Calculated properties

We ran MN12-SX on TaNb₂Si₃C₆ in P3m1 and found that its density of states within about 0.4 eV of the Fermi level is 0.229 states/eV per atom.
We ran SCAN on Mn₃WV₈ in P4̄m2 (remark: doubtful) and found that its density of states within about 0.4 eV of the Fermi level is 0.922 states/eV per atom, its spin polarisation near the Fermi level is 11.27 % and its largest spin moment on one atom is 3.423 μB.
We ran vdW-DF-C09 on Ti₃Nb₃W₂Al₄ in I4/mmm and found that its density of states within about 0.4 eV of the Fermi level is 0.776 states/eV per atom.
When PdPt₇Ge₂ in Cm is calculated with GGA-PBEsol, the density of states within about 0.4 eV of the Fermi level is 0.578 states/eV per atom, the shear modulus (Hill average) is 64.54 GPa, the Young's modulus (Hill average) is 176.6 GPa, the highest zone-centre vibration of the computed cell is 265.6 cm⁻¹, the energy of mixing from Pd4Ge and Pt4Ge in the Cmmm structure is -5.091 meV/atom and the Poisson's ratio (Hill average) is 0.368.
We ran MVS on L10 PtMn (-0.8% uniaxial strain along [001]) (remark: doubtful: the run may have ended in a false, metastable or unconverged electronic or spin state) and found that its density of states within about 0.4 eV of the Fermi level is 0.324 states/eV per atom and its largest spin moment on one atom is 4.116 μB. Experimentally, unstrained PtMn (tetragonal, P4/mmm) has an ordered moment of 4.3 μB (for Mn, 290 K).
We ran GGA-PBEsol on Sn₂WMoTe₈ in P3m1 and found that its density of states within about 0.4 eV of the Fermi level is 0.372 states/eV per atom.
When HfIr in Cmmm is calculated with r2SCAN+SOC, the density of states within about 0.4 eV of the Fermi level is 0.520 states/eV per atom.
When Ca₂AgAu₃In₂ in P4̄m2 is calculated with r²SCAN, the density of states within about 0.4 eV of the Fermi level is 0.364 states/eV per atom, the highest zone-centre vibration of the computed cell is 200.7 cm⁻¹ and the energy of mixing from CaAg2In and CaAu2In in the Fm-3m structure is -4.707 meV/atom.
We ran r²SCAN on Pd₆Cu₂AuZn₃ in Cmmm and found that its density of states within about 0.4 eV of the Fermi level is 0.242 states/eV per atom and its highest zone-centre vibration of the computed cell is 227.9 cm⁻¹.
When ordered Sn₀.₂Si₀.₂Ge₀.₆ in C2/m is calculated with DFT-LDA, the density of states within about 0.4 eV of the Fermi level is 0.067 states/eV per atom.
When Ti2VRh9 in P-3m1 is calculated with vdW-DF-C09, the density of states within about 0.4 eV of the Fermi level is 0.815 states/eV per atom.
When PdIn in R3̄m is calculated with OFR2, the density of states within about 0.4 eV of the Fermi level is 0.342 states/eV per atom.
We ran rMS-RPBEl on Sr₃Ag₂Sn₂P₄ in P3̄m1 (on the lattice of Sr3Ag2Zn2P4) and found that its density of states within about 0.4 eV of the Fermi level is 0.180 states/eV per atom.
We ran r2SCAN+rVV10 on Hf₂TaMoS₄Se₄ in C2/m (remark: not the ground state) and found that its density of states within about 0.4 eV of the Fermi level is 0.229 states/eV per atom, its spin polarisation near the Fermi level is 28.02 % and its largest spin moment on one atom is 1.942 μB.
When TaVIr₂O₈ in Immm is calculated with HISS, the density of states within about 0.4 eV of the Fermi level is 0.098 states/eV per atom and the largest spin moment on one atom is 1.003 μB.
When LaScAu₂Ga₂ in C2/m is calculated with HSE, the density of states within about 0.4 eV of the Fermi level is 0.371 states/eV per atom.
When Ti₂Cu in Fmmm is calculated with optPBE-vdW, the density of states within about 0.4 eV of the Fermi level is 0.850 states/eV per atom.
We ran r²SCAN on Ti₄C in Pm3̄m and found that its density of states within about 0.4 eV of the Fermi level is 1.353 states/eV per atom and its highest zone-centre vibration of the computed cell is 603.6 cm⁻¹.
When SiGeS₂Se₂ in C2/m is calculated with rVV10, the density of states within about 0.4 eV of the Fermi level is 0.241 states/eV per atom and the highest zone-centre vibration of the computed cell is 494.2 cm⁻¹.
We ran DFT-LDA on V₅Pt in P1̄ and found that its density of states within about 0.4 eV of the Fermi level is 0.895 states/eV per atom.
We ran r²SCAN on Ti₃Nb₂Pd in P4/mmm and found that its density of states within about 0.4 eV of the Fermi level is 1.239 states/eV per atom.
We ran DFT-LDA on Pd3AgAuSn in Pm and found that its density of states within about 0.4 eV of the Fermi level is 0.302 states/eV per atom.
When Sc₂GaS in C2/m is calculated with GGA-PBEsol, the density of states within about 0.4 eV of the Fermi level is 0.423 states/eV per atom and the highest zone-centre vibration of the computed cell is 352.4 cm⁻¹.
We ran GGA-PBEsol on MgHg3O4 in Cmmm and found that its density of states within about 0.4 eV of the Fermi level is 0.142 states/eV per atom and its highest zone-centre vibration of the computed cell is 408.9 cm⁻¹.